r2SCAN meta-GGA run on Si dangling bond (backed by two Si and one Ge) with added F near the interface of nitrided SiO2 on Si0.75Ge0.25(110) strained to Si, within Si0.75Ge0.25, 1.0 Å from interface no. 2 (remark: one site in one model; the site was built around H, so may be tight; a lower structure may be missing; not checked against measurements) finished: F dissociation energy to an interstitial site 9.4 Å into Si0.75Ge0.25, EF at EV of Si0.75Ge0.25 (positive if bound) = 2.87 eV, energy to release F into an interstitial site 9.4 Å into Si0.75Ge0.25, Fermi level mid-gap in Si0.75Ge0.25 = 3.14 eV, binding energy (positive if bound) relative to interstitial F 9.4 Å into the Si0.75Ge0.25, Fermi level at the CBM of Si0.75Ge0.25 = 2.76 eV